Computed values

Ag2Ga2TeS3 (C2) was studied in B1WC (remark: doubtful: it includes the strain energy of another functional's geometry), where its enthalpy of mixing ΔH_mix from the I-42d end members AgGaS2 and AgGaTe2 equals 25.68 meV atom⁻¹.